| Compound | Functional | Remark | Result |
|---|---|---|---|
| titanium aluminide (001)/strontium peroxide (001) interface | r2SCAN+rVV10 | this method failed a lab check: work of separation | work of separation 8.09 J/m² |
| barium hexafluorotitanate (101̄0)/zinc diphosphide (001) interface | r2SCAN+rVV10 | - | work of separation 0.354 J/m²; shortest distance across 2.13 Å; interface dipole -0.328 eV |
| strontium titanate (110)/ceria (110) interface | r2SCAN+rVV10 | - | work of separation 1.27 J/m²; shortest distance across 2.28 Å; interface dipole 1.38 eV |
| copper (111)/nickel carbide (011̄2) interface | r2SCAN+rVV10 | - | work of separation 3.87 J/m²; shortest distance across 2.39 Å; contact potential 0.271 eV |
| HfIr₃ (100)/cubic zinc sulfide (100) interface, fit 2 | r2SCAN+rVV10 | this method failed a lab check: work of separation | work of separation 3.04 J/m² |
| BL CoNiSe₄ | r2SCAN+rVV10 | this method failed a lab check: work of separation | work of separation 0.653 J/m² |
| AuSn (101̄1)/tin dioxide (100) interface, fit 2 | r2SCAN+rVV10 | this method failed a lab check: work of separation | work of separation 0.958 J/m² |
| rubidium fluoride (100)/barium magnesium tungstate (100) interface | r2SCAN+rVV10 | - | work of separation 1.68 J/m²; shortest distance across 1.99 Å; interface dipole -2.33 eV |
| hexagonal gallium nitride (0001)A/SrMg₂N₂ (0001) interface, fit 2 | r2SCAN+rVV10 | - | work of separation 2.32 J/m²; shortest distance across 2.10 Å; interface dipole 1.28 eV |
| magnesium fluoride (110)/Sr₄As₂O (110) interface | r2SCAN+rVV10 | - | work of separation 0.704 J/m²; shortest distance across 2.37 Å; interface dipole 2.09 eV |
| Pd₃S (001)/beryllium sulfide (110) interface | r2SCAN+rVV10 | this method failed a lab check: work of separation | work of separation 0.841 J/m² |
| Fm-3m CaO(100) on Fm-3m SrSe(100) | r2SCAN+rVV10 | - | work of separation 0.453 J/m²; shortest distance across 2.62 Å; interface dipole -0.613 eV |